First-principles data

The (F_{O} + Cl_{O}) complex in alpha-Al₂O₃ (#167) (charge -1, spin 1/2, about C1 symmetry, nucleus: Al with 5 O at 1.83 to 2.23 Å, 2.44 Å from the atom with the most spin) was studied in DFT-HSE06 (remark: this charge is never the stable one), where its ²⁷Al quadrupolar coupling constant equals -15.3 MHz, its electric field gradient asymmetry parameter equals 0.32, its site spin magnetisation (Voronoi-cell integration) equals 0.252 electrons, its integrated s spin density inside the atomic PAW sphere equals 0.084 electrons, its p-orbital spin population in the atom's PAW sphere equals 0.065 electrons and its atomic d spin population ρd (PAW sphere) equals 0.013 electrons.
Cd on Al's site in wurtzite AlN (P63mc) (charge +1, spin 1, about C1 symmetry, nucleus: Al with 4 N at 1.87 to 1.89 Å, 1.89 Å from the atom with the most spin, the lower in isotropic coupling's size of 2 such) was studied in DD-PBE0 on HSE06 geometries, where its ²⁷Al quadrupolar coupling constant equals -3.63 MHz and its site spin magnetisation (Voronoi-cell integration) equals -0.003 electrons.
Al on B's site next to B on N's site in h-BN (P63/mmc) (at the measured lattice, charge +1, spin 1/2, about Cs symmetry, nucleus: Al with 3 N at 1.77 to 1.99 Å, part of the defect, 2.19 Å from the atom with the most spin) was studied in r2SCAN on HSE06 geometries (remark: the sign means little, as η is near 1), where its ²⁷Al quadrupolar coupling constant equals 14.7 MHz.